Calculated properties

When a neutral iodine monovacancy (site 2 of 2) in CuFeI₄ (C2) (36-atom cell, μ_i = μ_i(pure element)) is calculated with MACE-MPA-0 (machine-learned potential), the E_f is 1.2 eV.